Simulation summary

Task: estimate the LAK on r2SCAN geometries result for an O atom (bonded to 2 In and 1 Ga; 3.27 Å from the defect) at interstitial H (charge +1; as a hydroxyl; nearest metals Zn at 2.4 Å, Zn at 2.6 Å, In at 2.7 Å, Ga at 3.0 Å and In at 3.0 Å) in a-InGaZnO₄ obtained at a quenching rate of 270 K ps⁻¹ (remark: such values missed their lab check; a learned potential made the glass; includes a lasting rearrangement of the glass).
Answer: ¹⁷O NMR quadrupolar coupling parameter C_Q 4.19 MHz